Simulation summary

r2SCAN+D3(BJ)-ATM predicts that a neutral H interstitial in Mg4HfTiO8 (C2/m) (28-atom cell) (remark: doubtful) has a net spin magnetisation per cell of 1 Bohr magnetons and a maximum spin magnetic moment on a single atom of 0.341 Bohr magnetons. LDA gives a Si dopant on a Ga site in BGaP2 (P3m1, #156) (sublattice concentration 1/9) (remark: doubtful) a net spin magnetisation per cell of 0.000 Bohr magnetons and a maximum spin magnetic moment on a single atom of 0.000 Bohr magnetons.